Computed values

NaAgClBr in R3m, -0.75% biaxial strain parallel to (0001) by HSE06@PBE => calculated minimum direct band gap 3.727 eV
YIn3N4 in R-3m, same cell size and shape as YSc3N4 by DFT (PBEsol) => calculated minimum direct band gap 1.316 eV
Cs6OCl4 in R-3c, -2% biaxial strain parallel to (0001) by DFT (PBE) => calculated minimum direct band gap 2.064 eV
ordered W0.5Mo0.5O3 in P21/m, -0.8% uniaxial deformation along [010] by rev-vdW-DF2 => calculated minimum direct band gap 2.071 eV
WMoSTe3 in P3m1, +1.2% uniaxial strain along [1-100] by r2SCAN meta-GGA (remark: doubtful: the gap is so narrow that the bands may be crossed or inverted) => calculated minimum direct band gap 0.248 eV
zinc blende AlAs in F-43m by GW (G₀W₀@LDA) => calculated minimum direct band gap 2.553 eV [lab value: smallest direct gap 3.03 eV (zincblende, 300 K, excitonic gap, high impurity content, photoluminescence)]
ordered In0.25Ga0.25Al0.5P in P3m1, -1.5% biaxial strain parallel to (0001) by GW (G₀W₀@PBE) => calculated minimum direct band gap 2.095 eV
rock salt BaO in Fm-3m by GW (G₀W₀@PBE) => calculated minimum direct band gap 3.325 eV [lab value: smallest direct gap 3.98 eV (NaCl type, single crystal, 2 K, direct gap at X point)]